Simulation summary

Ba2NiPtO6 (P3m1) was studied in LDA+U (remark: doubtful), where its hole effective mass (harmonic mean over directions) equals 2.137 m₀. calcium ferrite-type CaAl₂O₄ (at 12 GPa) was studied in r2SCAN, where its hole effective mass (harmonic mean over directions) equals 1.367 m₀. ScPS₂Se₂ (P1) was studied in TASK, where its hole effective mass (harmonic mean over directions) equals 1.210 m₀. In₂Se₅ (Cc) (under uniaxial strain of -1% in the [100] direction) was studied in HLE16, where its hole effective mass (harmonic mean over directions) equals 1.988 m₀. Li₂SiSO₆ (R3) was studied in r2SCAN, where its hole effective mass (harmonic mean over directions) equals 3.302 m₀, its arithmetic mean of the Voigt and Reuss shear moduli equals 74.22 GPa, its isotropic Young's modulus in the Voigt–Reuss–Hill (VRH) scheme equals 185.7 GPa, its C11 equals 421.6 GPa and its C12 equals 125.8 GPa. Within r2SCAN, Rh₄Sb₄SeS₃ (R3) (+1.5% (0001) biaxial strain) is found to have a hole effective mass (harmonic mean over directions) of 0.400 m₀, an elastic strain energy of 6.285 meV/atom and a mean in-plane stress (negative in compression) of 3.506 GPa. Within r2SCAN, Ba₂UAu₂S₅ (C2/m) (remark: doubtful: the cell isn't fully relaxed) is found to have a hole effective mass (harmonic mean over directions) of 0.843 m₀ and a maximum site-projected spin moment of 1.970 μ_B. CsHS (P2₁/m) (in the unit cell of CsHSe) was studied in PBEsol+D4, where its hole effective mass (harmonic mean over directions) equals 1.113 m₀. C8H10P2 (P21/c) was studied in rVV10 (remark: doubtful), where its hole effective mass (harmonic mean over directions) equals 3.431 m₀. Within r²SCAN+D3(BJ), C8H12P4 (P-1) (remark: doubtful) is found to have a hole effective mass (harmonic mean over directions) of 1.283 m₀. Cs3AlF6 (I4/m) was studied in r2SCAN (remark: doubtful), where its hole effective mass (harmonic mean over directions) equals 8.621 m₀. Within rVV10, C₇H₇NO₃S (P-1) is found to have a hole effective mass (harmonic mean over directions) of 4.032 m₀.